Computed values

With r2SCAN+rVV10, we obtain for the reaction [C6H6N]* + Ta(NMe2)5 → NMe2* + [C6H6N]Ta(NMe2)4* (Ta(NMe2)5 = pentakis(dimethylamido)tantalum) at a full inhibitor layer of aniline (bound by aniline → C6H6N* + ½ H2; 3.9 per nm²), less one molecule per cell, on clean c-TaN(100), distorted (surface cell area 1.54 nm²) (remark: not checked against measurements; from a constrained structure, not a true saddle; its electronic state is in doubt; the ideal slab's distortion is peculiar to this cell) a transition-state energy (relative to the separated reactants) of 4.94 eV and an activation barrier (from the adsorbed state) of 6.04 eV.

Calculations on the reaction [C5H14NSi]* + Ru(EtCp)2 → EtCp* + [C5H14NSi]Ru(EtCp)* (Ru(EtCp)2 = bis(ethylcyclopentadienyl)ruthenium) at a full inhibitor layer of (dimethylamino)trimethylsilane (bound by SiMe3(NMe2) → SiC5H14N* + ½ H2; 2.0 per nm²) on bare Rh(111) (0.99 nm² cell) with r2SCAN+rVV10 (remark: not checked against measurements; from a constrained structure, not a true saddle; r2SCAN+rVV10's magnetism here may be an artefact) yield a transition-state energy (relative to the separated reactants) of 5.07 eV.

With RPBE//r2SCAN+rVV10, we obtain for the reaction Cu(dmap)2 → C10H23CuN2O2* + H* (by C-H scission, with the H going to the surface's N; Cu(dmap)2 = bis(1-dimethylamino-2-propoxo)copper) on bare TiN(100) (1.78 nm² cell) (remark: r2SCAN+rVV10 missed its lab check on barriers) a transition-state energy (relative to the separated reactants) of 0.41 eV.

With optB88-vdW//r2SCAN+rVV10, we obtain for the reaction O-H* + MoO2Cl2 → O-MoO2Cl* + HCl at a full inhibitor layer of (dimethylamino)dimethyl(3,3,3-trifluoropropyl)silane (bound by SiMe2(C2H4CF3)(NMe2) + H* → SiC5H10F3* + C2H7N; 2.1 per nm²) on amorphous SiO2 with 4.1 OH per nm² (1.45 nm² cell) (remark: not checked against measurements; an unconfirmed saddle; one patch of a glass that a learned potential made; the slab has a lower form) a transition-state energy (relative to the separated reactants) of 0.22 eV and an activation barrier (from the adsorbed state) of 0.89 eV.

With rev-vdW-DF2//r2SCAN+rVV10, we obtain for the reaction AlCl3 → AlCl2* + Cl* at a full inhibitor layer of butanethiol (bound by BuSH → C4H9S* + ½ H2; 6.1 per nm²), less one molecule per cell, on bare W(110) surface (surface cell area 1.48 nm²) (remark: not checked against measurements; the inhibitors move aside, over an unknown barrier; the reference layer relaxed to a lower form; the top may be a constrained point on the way into the layer) a transition-state energy (relative to the separated reactants) of 0.48 eV.

Calculations on the reaction HfCl4 → HfCl3* + Cl* at a full inhibitor layer of pinacolborane (bound by HBpin + H* → BC6H12O2* + H2; 3.3 per nm²), less one molecule per cell, on amorphous HfO2 with 6.7 OH/nm² (surface cell area 1.19 nm²) with rev-vdW-DF2//r2SCAN+rVV10 (remark: not checked against measurements; one patch of a glass that a learned potential made; the top may be a constrained point on the way into the layer) yield a transition-state energy (relative to the separated reactants) of -0.30 eV and a shift of the transition-state energy by the inhibitor (inhibited less uninhibited surface, each at its best site) of 1.46 eV.

With ωB97M-V//r2SCAN+rVV10, we obtain for the reaction MoO2Br* + H2 → MoHO2* + HBr on amorphous MoO3 with 4.1 OH per nm² (a model of molybdenum's native oxide), carrying the product of O-H* + MoO2Br2 → O-MoO2Br* + HBr (1.46 nm² cell) (remark: not checked against measurements; one patch of a glass that a learned potential made; the precursor's own reaction is doubtful) a transition-state energy (relative to the separated reactants) of 1.28 eV, a reaction energy (from the separated reactants to the adsorbed products) of 0.81 eV, a reaction energy (from the separated reactants to the separated products) of 1.13 eV, a reaction energy (from the separated reactants to the separated products, with the surface annealed) of 0.96 eV and a desorption energy of the gaseous product of 0.32 eV.

With RPBE//r2SCAN+rVV10, we obtain for the reaction C6H5S* + H2O → PhSH + OH* at a full inhibitor layer of benzenethiol (bound by PhSH → C6H5S* + ½ H2; 5.4 per nm²) on bare Cu(111) surface (surface cell area 1.48 nm²) (remark: r2SCAN+rVV10 missed its lab check on layers' densities and losses) a transition-state energy (relative to the separated reactants) of 1.19 eV, a reaction energy (from the separated reactants to the adsorbed products) of 0.74 eV, a reaction energy (from the separated reactants to the separated products) of -1.59 eV and a desorption energy of the gaseous product of -2.33 eV.

With r2SCAN+rVV10, we obtain for the reaction Si(NCO)4 → Si(NCO)3* + NCO* at a full inhibitor layer of butanethiol (bound by BuSH → C4H9S* + ½ H2; 5.9 per nm²), less one molecule per cell, on bare Mo(110) surface (surface cell area 1.54 nm²) (remark: not checked against measurements; the inhibitors move aside, over an unknown barrier; the top may be a constrained point on the way into the layer) a transition-state energy (relative to the separated reactants) of 0.71 eV and a shift of the transition-state energy by the inhibitor (inhibited less uninhibited surface, each at its best site) of 4.91 eV.

Calculations on the reaction Hf(NMe2)4 → C8H23HfN4* + H* (by C-H scission; Hf(NMe2)4 = tetrakis(dimethylamido)hafnium) at a full inhibitor layer of 1,3-diisopropylimidazol-2-ylidene (bound by IiPr → C9H15N2* + ½ H2; 1.9 per nm²) on bare Ru(0001) surface (surface cell area 1.57 nm²) with r2SCAN+rVV10 (remark: not checked against measurements) yield a transition-state energy (relative to the separated reactants) of 0.61 eV, an activation barrier (from the adsorbed state) of 1.37 eV and a shift of the transition-state energy by the inhibitor (inhibited less uninhibited surface, each at its best site) of 4.18 eV.

Calculations on the reaction [C6H5N]H* + CoCp(CO)2 → [C6H5N]Co(CO)2* + CpH (CoCp(CO)2 = dicarbonyl(cyclopentadienyl)cobalt) at a full inhibitor layer of aniline (bound by aniline → C6H6N* + ½ H2; 2.0 per nm²) on bare Co(0001) surface (surface cell area 1.47 nm²) with r2SCAN+rVV10 (remark: not checked against measurements) yield a transition-state energy (relative to the separated reactants) of 0.21 eV, an activation barrier (from the adsorbed state) of 1.00 eV, a reaction energy (from the separated reactants to the adsorbed products) of -0.12 eV and a reaction energy (from the separated reactants to the separated products) of -0.49 eV.

Calculations on the reaction O-H* + HfCp(NMe2)3 → O-Hf(NMe2)3* + CpH (HfCp(NMe2)3 = (cyclopentadienyl)tris(dimethylamido)hafnium) on wz-CoO(0001) with 5.7 bridging OH nm⁻², as a model of the native oxide on cobalt (surface cell area 1.40 nm²) with optB88-vdW//r2SCAN+rVV10 (remark: r2SCAN+rVV10 missed its lab check on barriers; a higher saddle may lie on the way; a lower path may exist; this method nearly closes the oxide's gap) yield a transition-state energy (relative to the separated reactants) of -0.86 eV.

Calculations on the reaction MoO2Cl2 → MoOCl2* + O* at a full inhibitor layer of butanethiol (bound by BuSH → C4H9S* + ½ H2; 6.5 per nm²), less one molecule per cell, on pristine NiAl(110) (surface cell area 0.92 nm²) with r2SCAN+rVV10 (remark: not checked against measurements; from a constrained structure, not a true saddle; the inhibitors move aside, over an unknown barrier; the reference layer relaxed to a lower form; the top may be a constrained point on the way into the layer) yield a transition-state energy (relative to the separated reactants) of -0.04 eV and a shift of the transition-state energy by the inhibitor (inhibited less uninhibited surface, each at its best site) of 2.04 eV.

Calculations on the reaction O-H* + MoF6 → O-MoF5* + HF on Si0.5Ge0.5(100), with OH on each dimer's Si and H on its Ge, on alternate sides of the row (1.22 nm² cell) with HSE06-D3(BJ)//r2SCAN+rVV10 (remark: r2SCAN+rVV10 missed its lab check on barriers; one random arrangement of the alloy) yield a transition-state energy (relative to the separated reactants) of -0.38 eV.

With ωB97M-V//r2SCAN+rVV10, we obtain for the reaction Ru(PhEt)(Et-chd) → Ru(PhEt)* + Et-chd (Ru(PhEt)(Et-chd) = (1-ethyl-1,4-cyclohexadiene)(ethylbenzene)ruthenium) on bare amorphous Al2O3 (1.11 nm² cell) (remark: r2SCAN+rVV10 missed its lab check on barriers; a higher saddle may lie on the way; a lower path may exist; crowded by its periodic images; one patch of a glass that a learned potential made; the saddle may be that of another motion) a transition-state energy (relative to the separated reactants) of -0.21 eV.

Calculations on the reaction [C5H14NSi]* + Hf(NMe2)4 → NMe2* + [C5H14NSi]Hf(NMe2)3* (Hf(NMe2)4 = tetrakis(dimethylamido)hafnium) at a full inhibitor layer of (dimethylamino)trimethylsilane (bound by SiMe3(NMe2) → SiC5H14N* + ½ H2; 1.9 per nm²) on bare Ir(111) (1.59 nm² cell) with optB88-vdW//r2SCAN+rVV10 (remark: not checked against measurements) yield a transition-state energy (relative to the separated reactants) of 1.10 eV, an activation barrier (from the adsorbed state) of 2.13 eV and a reaction energy (from the separated reactants to the adsorbed products) of 0.53 eV.

Calculations on the reaction Ge-H* + MoOCl4 → Ge-Cl* + MoHOCl3 on H-passivated Ge(100)-2×1 with each dimer atom bonded to one H (surface cell area 1.28 nm²) with r2SCAN+rVV10 (remark: this method missed its lab check on barriers) yield a transition-state energy (relative to the separated reactants) of -0.09 eV.